We ran PET-OMAD-S (machine-learned potential) on trigonal C₃Nb₂Ta₄ (P3m1) and found that its C44 is 72.41 GPa, its Poisson's ratio (Voigt–Reuss–Hill average) is 0.309, its longitudinal acoustic velocity (polycrystalline average) is 5.190 km/s, its transverse wave speed c_T in a polycrystalline solid is 2.729 km/s and its Debye temperature from elastic constants is 380.0 K. We ran HSE06 on ScZrN (P3m1) and found that its C44 is -6.51 GPa. We ran PET-OMAD-S (machine-learned potential) on rhombohedral GeSSc₂ (R3̄m) and found that its C44 is 76.08 GPa, its Poisson's ratio (Voigt–Reuss–Hill average) is 0.267, its longitudinal acoustic velocity (polycrystalline average) is 5.850 km/s, its transverse wave speed c_T in a polycrystalline solid is 3.298 km/s and its Debye temperature from elastic constants is 411.6 K. When tetragonal AlGeSrZn₂ (I4mm) is calculated with PET-OMAD-S (machine-learned potential), the C44 is 43.10 GPa, the Poisson's ratio (Voigt–Reuss–Hill average) is 0.229, the longitudinal acoustic velocity (polycrystalline average) is 4.534 km/s, the transverse wave speed c_T in a polycrystalline solid is 2.689 km/s and the Debye temperature from elastic constants is 327.4 K.